DFT results

compound	system	theory	result
isolated neutral Cr–Sb diatomic system	lowest electronic state found, spin-unrestricted	scalar-relativistic r²SCAN	S² expectation value at an internuclear distance of 0.3 Å 1.76; S² expectation value at an internuclear distance of 0.35 Å 0.75; S² expectation value at an internuclear distance of 0.4 Å 0.76; S² expectation value at an internuclear distance of 0.45 Å 3.77; S² expectation value at an internuclear distance of 0.5 Å 0.76; S² expectation value at an internuclear distance of 0.6 Å 0.76
an isolated pair of neutral Fe and La atoms	lowest electronic state found, spin-unrestricted	scalar-relativistic r²SCAN	S² expectation value at an internuclear distance of 0.7 Å 0.76; S² expectation value at an internuclear distance of 0.8 Å 0.76; S² expectation value at an internuclear distance of 0.9 Å 0.76; S² expectation value at an internuclear distance of 1 Å 0.76; S² expectation value at an internuclear distance of 1.1 Å 0.75; S² expectation value at an internuclear distance of 1.2 Å 0.75
isolated neutral Rh–Te diatomic system	lowest electronic state found, spin-unrestricted	scalar-relativistic r²SCAN	S² expectation value at an internuclear distance of 0.8 Å 0.76; S² expectation value at an internuclear distance of 0.9 Å 0.76; S² expectation value at an internuclear distance of 1 Å 0.76; S² expectation value at an internuclear distance of 1.1 Å 0.76; S² expectation value at an internuclear distance of 1.2 Å 0.76; S² expectation value at an internuclear distance of 1.3 Å 3.76
an isolated pair of neutral As and Y atoms	lowest electronic state found, spin-unrestricted	scalar-relativistic r²SCAN	S² expectation value at an internuclear distance of 2.2 Å 0.00
free pair of neutral platinum atoms	lowest electronic state found, spin-unrestricted	scalar-relativistic r²SCAN	S² expectation value at an internuclear distance of 1 Å 2.01; S² expectation value at an internuclear distance of 1.1 Å 2.01; S² expectation value at an internuclear distance of 1.2 Å 2.01; S² expectation value at an internuclear distance of 1.3 Å 2.01; S² expectation value at an internuclear distance of 1.4 Å 2.02; S² expectation value at an internuclear distance of 1.5 Å 2.05
isolated neutral Al–Ge diatomic system	lowest electronic state found, spin-unrestricted	scalar-relativistic r²SCAN	S² expectation value at an internuclear distance of 0.2 Å 3.75; S² expectation value at an internuclear distance of 0.25 Å 0.75; S² expectation value at an internuclear distance of 0.3 Å 0.75; S² expectation value at an internuclear distance of 0.35 Å 0.75; S² expectation value at an internuclear distance of 0.4 Å 0.75; S² expectation value at an internuclear distance of 0.45 Å 0.76
an isolated pair of neutral Y and Os atoms	lowest electronic state found, spin-unrestricted	scalar-relativistic r²SCAN	S² expectation value at an internuclear distance of 0.8 Å 0.76; S² expectation value at an internuclear distance of 0.9 Å 0.76; S² expectation value at an internuclear distance of 1 Å 0.75; S² expectation value at an internuclear distance of 1.1 Å 0.75; S² expectation value at an internuclear distance of 1.2 Å 0.75; S² expectation value at an internuclear distance of 1.3 Å 0.75
isolated neutral Mn–Rb diatomic system	lowest electronic state found, spin-unrestricted	scalar-relativistic r²SCAN	S² expectation value at an internuclear distance of 0.6 Å 0.00; S² expectation value at an internuclear distance of 0.7 Å 0.00; S² expectation value at an internuclear distance of 0.8 Å 0.00; S² expectation value at an internuclear distance of 0.9 Å 0.00; S² expectation value at an internuclear distance of 1 Å 2.01; S² expectation value at an internuclear distance of 1.1 Å 2.00
isolated neutral Nb–Ir diatomic system	lowest electronic state found, spin-unrestricted	scalar-relativistic r²SCAN	S² expectation value at an internuclear distance of 1.4 Å 2.01; S² expectation value at an internuclear distance of 1.5 Å 2.01; S² expectation value at an internuclear distance of 1.6 Å 2.01; S² expectation value at an internuclear distance of 1.8 Å 2.01; S² expectation value at an internuclear distance of 2 Å 2.03
isolated neutral C–Tc diatomic system	lowest electronic state found, spin-unrestricted	scalar-relativistic r²SCAN	S² expectation value at an internuclear distance of 1 Å 0.76; S² expectation value at an internuclear distance of 1.1 Å 0.95; S² expectation value at an internuclear distance of 1.2 Å 1.15; S² expectation value at an internuclear distance of 1.3 Å 3.77; S² expectation value at an internuclear distance of 1.4 Å 3.78
isolated neutral Na–Ru diatomic system	lowest electronic state found, spin-unrestricted	scalar-relativistic r²SCAN	S² expectation value at an internuclear distance of 1.1 Å 0.76; S² expectation value at an internuclear distance of 1.2 Å 0.77; S² expectation value at an internuclear distance of 1.3 Å 0.78; S² expectation value at an internuclear distance of 1.4 Å 0.80; S² expectation value at an internuclear distance of 1.5 Å 0.87; S² expectation value at an internuclear distance of 1.6 Å 1.07
isolated neutral P–Cs diatomic system	lowest electronic state found, spin-unrestricted	scalar-relativistic r²SCAN	S² expectation value at an internuclear distance of 0.25 Å 6.00; S² expectation value at an internuclear distance of 0.3 Å 6.00; S² expectation value at an internuclear distance of 0.35 Å 2.01; S² expectation value at an internuclear distance of 0.4 Å 2.01; S² expectation value at an internuclear distance of 0.45 Å 2.01; S² expectation value at an internuclear distance of 0.5 Å 2.01
isolated neutral H–N diatomic system	lowest electronic state found, spin-unrestricted	scalar-relativistic r²SCAN	S² expectation value at an internuclear distance of 0.05 Å 2.01; S² expectation value at an internuclear distance of 0.07 Å 2.01; S² expectation value at an internuclear distance of 0.1 Å 2.01; S² expectation value at an internuclear distance of 0.125 Å 2.01; S² expectation value at an internuclear distance of 0.15 Å 2.01; S² expectation value at an internuclear distance of 0.2 Å 2.01
isolated neutral Cl–Co diatomic system	lowest electronic state found, spin-unrestricted	scalar-relativistic r²SCAN	S² expectation value at an internuclear distance of 0.2 Å 0.00; S² expectation value at an internuclear distance of 0.25 Å 0.00; S² expectation value at an internuclear distance of 0.3 Å 6.01; S² expectation value at an internuclear distance of 0.35 Å 0.00; S² expectation value at an internuclear distance of 0.4 Å 0.00; S² expectation value at an internuclear distance of 0.45 Å 0.00
isolated neutral Be–Sb diatomic system	lowest electronic state found, spin-unrestricted	scalar-relativistic r²SCAN	S² expectation value at an internuclear distance of 0.125 Å 0.75; S² expectation value at an internuclear distance of 0.15 Å 0.75; S² expectation value at an internuclear distance of 0.2 Å 0.75; S² expectation value at an internuclear distance of 0.25 Å 0.75; S² expectation value at an internuclear distance of 0.3 Å 0.75; S² expectation value at an internuclear distance of 0.35 Å 0.75
an isolated pair of neutral Cu and Bi atoms	lowest electronic state found, spin-unrestricted	scalar-relativistic r²SCAN	S² expectation value at an internuclear distance of 0.8 Å 0.00; S² expectation value at an internuclear distance of 0.9 Å 0.00; S² expectation value at an internuclear distance of 1 Å 0.00; S² expectation value at an internuclear distance of 1.1 Å 2.01; S² expectation value at an internuclear distance of 1.2 Å 2.01; S² expectation value at an internuclear distance of 1.3 Å 2.01